Computed values

With RPBE//r²SCAN+rVV10, we obtain for the reaction O-Ga(NMe2)2* + H → O-Ga(NMe2)* + HNMe2 (ligand's removal by a hydrogen atom; following O-H* + Ga(NMe2)3 → O-Ga(NMe2)2* + HNMe2; the grafted Ga is bonded to one O and one OH of the surface) on α-cristobalite SiO₂(101) surface with a single-silanol density of 4.9 nm⁻² (1.63 nm² cell) (remark: not checked against measurements) a reactant adsorption energy (negative if bound) of 0.10 eV, an E_rxn (separated products vs. separated reactants) of -1.58 eV, an E_rxn with the gaseous product still adsorbed, relative to the separated reactants of -1.89 eV and a desorption energy of the gaseous product of 0.31 eV.

Calculations on 2H-MoTe2 (P63/mmc) with V on 4.17% of the Mo sites (5.4×10²⁰ cm⁻³) (bulk layered crystal, periodic array of neutral dopants, at the undoped r2SCAN+rVV10 lattice, no spin-orbit coupling) with TASK on r²SCAN+rVV10 geometries (remark: the same calculation in HSE06 missed its lab check) yield a rigid-band c-axis hole optical mass of the dopant-free host at the same carrier concentration of 2.01 m₀ and a conductivity effective mass perpendicular to c for the undoped host with rigid bands at the same hole concentration of 0.926 m₀.

Calculations on HF-mediated Al–N bond scission in the AlN model cluster Al(OH)₂(H₂O)-NH₂ in water (3 further explicit waters, etchant at 1 mol/L, a path on which the metal first binds the new group) with LC-ωPBE-D3(BJ)/SMD//B3LYP-D4 (remark: this method missed its lab check; the metal has fewer neighbors than in many solids, so may react far more easily than its film; the metal may hold too few waters; ωB97M-V's barriers on metals are below measured ones) yield a maximum Gibbs energy rise from the reactants or any minimum to a later transition state at 25 °C of 35.7 kJ/mol and a base-10 logarithm of the per-bond Eyring rate in s⁻¹ at 25 °C and an etchant concentration of 1 mol L⁻¹ of 6.5.

With r²SCAN+rVV10, we obtain for a free-standing (101) film of 8 cation layers cut from polar orthorhombic (Pca21) Hf0.5Zr0.5O2 (polar axis c, Hf and Zr in alternate planes, with 1 NH3 taken up on each face per 37 Å² cell) (remark: not checked against measurements; it may have no barrier to the lower form; only metastable) a cation interlayer distance d_7,8, counted from the positive polar face of 1.684 Å.